Q: What does EAM (force field) give for Zr2Co3Al (P63/mmc)?
A: The min. optical phonon freq. at Γ (imag. as negative) is 75.00 cm-1.

Q: What does PBEsol give for Cu$_{7}$Rh$_{3}$ (C2/m)?
A: The min. optical phonon freq. at Γ (imag. as negative) is 81.64 cm-1.

Task: estimate the PBEsol result for InMoO$_{4}$ (Cmmm).
Answer: min. optical phonon freq. at Γ (imag. as negative) -29.17 cm-1

Q: What does PBEsol give for MoHf$_{5}$N$_{6}$ (P$\bar{6}$2m)?
A: The min. optical phonon freq. at Γ (imag. as negative) is 124.8 cm-1.

Q: What does PBEsol give for Hg2Zn2SeTe3 (P3m1)?
A: The min. optical phonon freq. at Γ (imag. as negative) is 20.45 cm-1.

Q: What does MACE-MPA-0 (machine-learned potential) give for Fe$_{7}$Mn (I4/mmm)?
A: The min. optical phonon freq. at Γ (imag. as negative) is 162.5 cm-1.

Q: What does MACE-MPA-0 (machine-learned potential) give for Cu$_{7}$Ni$_{3}$ (C2/m)?
A: The min. optical phonon freq. at Γ (imag. as negative) is 97.33 cm-1.

Q: What does PET-OMAD-S (machine-learned potential) give for ZnCu$_{2}$Mg$_{4}$ (R$\bar{3}$m)?
A: The min. optical phonon freq. at Γ (imag. as negative) is 82.78 cm-1.

Task: estimate the PET-OMat-S (machine-learned potential) result for Ni$_{3}$Pd$_{2}$PtFe$_{4}$ (P4mm).
Answer: min. optical phonon freq. at Γ (imag. as negative) 50.45 cm-1

Q: What does EAM (force field) give for Al$_{6}$AgNiPt$_{2}$ (P3m1)?
A: The min. optical phonon freq. at Γ (imag. as negative) is 16.03 cm-1.

Task: estimate the PBEsol result for VPd6Cu5 (Cmmm).
Answer: min. optical phonon freq. at Γ (imag. as negative) 95.87 cm-1

Q: What does PBEsol give for Zn$_{3}$Ca$_{2}$Ge (Pmc2$_{1}$)?
A: The min. optical phonon freq. at Γ (imag. as negative) is 62.88 cm-1.

Task: estimate the PET-OMat-S (machine-learned potential) result for CdAlSbS (R3m).
Answer: min. optical phonon freq. at Γ (imag. as negative) 44.36 cm-1

Q: What does PET-OMAD-S (machine-learned potential) give for V$_{3}$N$_{2}$ (R$\bar{3}$c)?
A: The min. optical phonon freq. at Γ (imag. as negative) is 173.7 cm-1.

Task: estimate the PBEsol result for Al$_{3}$IrTa$_{2}$ (P6$_{3}$/mmc).
Answer: min. optical phonon freq. at Γ (imag. as negative) 54.78 cm-1

Q: What does PET-OMAD-S (machine-learned potential) give for TiNbRu2 (P4/mmm)?
A: The min. optical phonon freq. at Γ (imag. as negative) is 73.39 cm-1.

Task: estimate the MACE-MPA-0 (machine-learned potential) result for In$_{2}$SbTe (P4/mmm).
Answer: min. optical phonon freq. at Γ (imag. as negative) 20.79 cm-1

Task: estimate the MACE-MPA-0+D3(BJ) (machine-learned potential) result for Sb$_{2}$Te$_{5}$ (C2/m) (remark: doubtful: it relaxed to a cell whose proportions differ from the given one's by over 8%).
Answer: min. optical phonon freq. at Γ (imag. as negative) 11.15 cm-1

Q: What does SevenNet-0 (machine-learned potential) give for YBa$_{2}$O$_{3}$F (P4/nmm)?
A: The min. optical phonon freq. at Γ (imag. as negative) is -36.51 cm-1.

Task: estimate the PET-OMat-S (machine-learned potential) result for Y2ScRh3 (Cmmm).
Answer: min. optical phonon freq. at Γ (imag. as negative) 83.16 cm-1

Task: estimate the PET-MAD-S 1.6 (machine-learned potential) result for Ti$_{3}$Hf$_{3}$GeSi$_{2}$ (P$\bar{6}$2m).
Answer: min. optical phonon freq. at Γ (imag. as negative) 100.8 cm-1

Q: What does MACE-MPA-0 (machine-learned potential) give for CrW$_{2}$ (Cmcm)?
A: The min. optical phonon freq. at Γ (imag. as negative) is 110.6 cm-1.

Task: estimate the PET-OMat-S (machine-learned potential) result for VMnFeAl (F-43m).
Answer: min. optical phonon freq. at Γ (imag. as negative) 232.4 cm-1

Q: What does MACE-MPA-0 (machine-learned potential) give for Ti5IrGa2 (I4/mmm)?
A: The min. optical phonon freq. at Γ (imag. as negative) is 82.07 cm-1.